AlPt6Y2, (001)-oriented film, slab thickness of about 12 Å, surface indexed in the ordered cell
functional: MS1
work function: 4.74 eV

Hf3CSb [Cmcm], (100) surface plane, 3.5 Å slab
functional: GGA-PBEsol
work function: 3.48 eV

InMg5 [Amm2], (100) surface plane, 9.7 Å slab
functional: r²SCAN+SOC
work function: 3.57 eV

FePt2, (10-10) film, about 13 Å thick, with Mn for the outermost Fe
functional: HSE06
work function: 4.77 eV

LuSn2, (001) film, about 8 Å thick
functional: HSE12s
work function: 4.00 eV

MnCo4 [I4/m], (110) surface, 3.9 Å film
functional: HSE06
work function: 3.97 eV

BiIn5 [R32], (10-10) surface plane, 9.9 Å slab
functional: HSE12s
remark: doubtful: the cells may differ in a second way, such as a distortion that only some of them made, so their differences needn't come from the stated change
work function: 3.91 eV

PtLaGe2 [Cmcm], (001) surface plane, 4.4 Å slab
functional: r²SCAN+SOC
work function: 4.02 eV

GdCuGa3 [I4mm], (100) surface, 8.2 Å film
functional: HSE12
work function: 4.21 eV

ScCo2 [P63/mmc], (10-10) surface, 4.1 Å film
functional: HSE03
work function: 3.02 eV

Ta4Mo3 [C2/m], (001) surface, 14.1 Å film
functional: r²SCAN
work function: 3.84 eV

Al4Nb2La [I4/mmm], (100) surface plane, 7.0 Å slab
functional: HSE06
work function: 4.33 eV

ScPtIn2 [Cmcm], (001) surface, 15.1 Å film
functional: GGA-PBEsol
work function: 4.05 eV

ZnCu3Ni4 [I4/mmm], (100) surface plane, 7.9 Å slab
functional: HISS
remark: doubtful: the cells may be in different spin or electronic states, so their differences needn't come from the stated change
work function: 4.79 eV

AuCu4 [I4/m], (110) surface, 8.3 Å film
functional: HSE06
work function: 4.25 eV

Ti4TaC5 [I4/m], (001) surface plane, 6.5 Å slab
functional: r²SCAN+SOC
work function: 4.01 eV

CuV3 [Cmmm], (010) surface plane, 9.7 Å slab
functional: GGA-PBEsol
work function: 4.54 eV

CsCl-type NpAs, (110) surface plane, 7.3 Å slab
functional: MS-PBEl
work function: 3.59 eV

Cu2LaMg, (10-10)-oriented film, around 8 angstroms thick, outermost copper swapped out for silver
functional: r²SCAN
work function: 3.23 eV

CoTe [P4/nmm], nanosheet, layer count 4
functional: rVV10
work function: 4.24 eV

V5Mo3 [P4/mmm], (110) surface, 4.3 Å film
functional: HSE06
work function: 4.59 eV

Rh2CeGe2 [I4/mmm], (100) surface plane, 4.1 Å slab
functional: GGA-PBEsol
work function: 4.05 eV

CaCo4As2 [P42/mnm], (001) surface, 9.0 Å film
functional: HSE06
work function: 3.99 eV

IrLa2Ca [R-3m], (11-20) surface plane, 8.3 Å slab
functional: r²SCAN
work function: 2.82 eV

GaCu2Ti3 [P4/mmm], (110) surface plane, 5.9 Å slab
functional: HSE06
work function: 3.92 eV

Cu3Au-type Ir3Ta, (311) surface plane, 3.5 Å slab
functional: GGA-PBEsol
work function: 4.77 eV

InCu3Au2 [P-62m], (10-10) surface plane, 12.7 Å slab
functional: GGA-PBEsol
work function: 4.87 eV

Pd2P [Fm-3m], (110) surface plane, 10.0 Å slab
functional: vdW-DF3-opt2
work function: 4.98 eV

PtRu2Ti3 [P4/mmm], (101) surface plane, 8.8 Å slab
functional: GGA-PBEsol
work function: 3.80 eV

La2Pd2SiAs [P-6m2], (11-20) surface, 10.7 Å film
functional: vdW-DF-cx
work function: 3.82 eV

Ta2PtS4Se2, nanosheet
functional: r²SCAN
remark: doubtful
work function: 5.33 eV

Mo3W2Ta4 [P-3m1], (10-10) surface plane, 3.9 Å slab
functional: HSE06
work function: 4.23 eV